| Compound | Symmetry | Case | Functional | Remark | Result |
|---|---|---|---|---|---|
| rutile TiO2 | P42/mnm | vanadium (V, which isn't a vacancy) on Ti's site, net spin 0 μB at charge +1 and 1 μB at charge 0 | DFT-r2SCAN | depends on the cell's size; such energies were too low in their lab check | E_abs for electron photoemission to the conduction band from q = 0 (vertical) 1.79 eV |
| hexagonal lanthana | P-3m1, no. 164 | nitrogen substitutional on oxygen (N_{O}), total magnetic moment 2 μB for q = +3 and 1 μB for q = +2 | DFT-r2SCAN | one charge is never the lowest (negative U); the host also self-traps holes; such energies were too low in their lab check | vertical optical transition energy for hole ionization at q = +3 2.06 eV |
| rutile tin dioxide | - | carbon substitutional on oxygen (C_{O}), total magnetic moment 1 μB for q = +3 and 0 μB for q = +2 | DD-r2SCAN | it has rearranged away from the named sites; the same atoms are lower as another defect; such values missed their lab check | E_abs for electron photoemission to the conduction band from q = +2 (vertical) 3.74 eV; vertical emission energy for radiative hole capture at charge state +2 0.25 eV |
| wurtzite gallium nitride | P63mc, no. 186 | vacant gallium site complexed with a phosphorus substitutional on nitrogen (Va_{Ga}–P_{N}), total magnetic moment 1 μB for q = 0 and 0 μB for q = -1 | HISS | the same atoms are lower as another defect; it has rearranged away from the named sites; such values missed their lab check | E_abs for electron photoemission to the conduction band from q = -1 (vertical) 2.62 eV; vertical emission energy for radiative hole capture at charge state -1 1.44 eV |
| monoclinic gallium(III) oxide | - | antimony substitutional on gallium (Sb_{Ga}), Ga site with 6 O ligands, mean bond length 2.00 Å, net spin moment 0 μB when the charge is +2 and 1 μB when it is +1 | DD-r2SCAN | one charge is never the lowest (negative U); such values missed their lab check | E_abs for electron photoemission to the conduction band from q = +1 (vertical) 2.53 eV |
| zinc-blende GaP | F-43m | Sb on Ga's site, net spin 0 μB at charge 0 and 1 μB at charge -1 | DFT-r2SCAN | one charge would lose its carrier to a band; such energies were too low in their lab check | E_abs for electron photoemission to the conduction band from q = -1 (vertical) 0.28 eV; vertical emission energy for radiative hole capture at charge state -1 1.57 eV |
| ordered Hf0.5Zr0.5O2 | Pc, no. 7 | vacant oxygen site complexed with a silicon substitutional on hafnium (Va_{O}–Si_{Hf}), O site, 2 Hf + 1 Zr neighbours at a mean 2.11 Å, net moment 0 μB at charge +2 and 1 μB at charge +1 | DFT-r2SCAN | one charge is never the lowest (negative U); such energies were too low in their lab check | E_abs for electron photoemission to the conduction band from q = +1 (vertical) 2.26 eV |
| monoclinic hafnia | - | hydrogen at an interstitial site complexed with an indium substitutional on hafnium (H_{i}–In_{Hf}), total magnetic moment 0 μB for q = 0 and 1 μB for q = -1 | DD-r2SCAN | one charge is never the lowest (negative U); such values missed their lab check | E_abs for electron photoemission to the conduction band from q = -1 (vertical) 1.57 eV |
| HfSiO4 (hafnium silicate) | I41/amd, no. 141 | antimony substitutional on hafnium (Sb_{Hf}), total magnetic moment 1 μB for q = -4 and 0 μB for q = -5 | HISS | one charge is never the lowest (negative U); it has rearranged away from the named sites; an unsure charge correction; such values missed their lab check | E_abs for electron photoemission to the conduction band from q = -5 (vertical) 2.31 eV; vertical emission energy for radiative hole capture at charge state -5 5.90 eV |
| α-Al2O3 | R-3c | vacancy of O next to a vacancy of O, net spin 1 μB at charge -1 and 0 μB at charge -2 | DFT-r2SCAN | such energies were too low in their lab check | E_abs for electron photoemission to the conduction band from q = -2 (vertical) 1.50 eV; vertical emission energy for radiative hole capture at charge state -2 5.65 eV |
| diamond cubic silicon | Fd-3m, no. 227 | oxygen at an interstitial site complexed with nitrogen at an interstitial site (O_{i}–N_{i}), total magnetic moment 0 μB for q = +1 and 1 μB for q = 0 | HISS | one charge is never the lowest (negative U); such values missed their lab check | E_abs for electron photoemission to the conduction band from q = 0 (vertical) 0.97 eV; vertical emission energy for radiative hole capture at charge state 0 0.46 eV |
| 4H-silicon carbide | - | phosphorus substitutional on silicon complexed with a phosphorus substitutional on carbon (P_{Si}–P_{C}), on a hexagonal C lattice site and a quasi-cubic Si lattice site, total spin moment 0 μB in the +2 charge state and 1 μB in the +1 charge state | DFT-r2SCAN | one charge is never the lowest (negative U); the pair isn't bound at some charges; such energies were too low in their lab check | E_abs for electron photoemission to the conduction band from q = +1 (vertical) 1.29 eV; vertical emission energy for radiative hole capture at charge state +1 1.31 eV |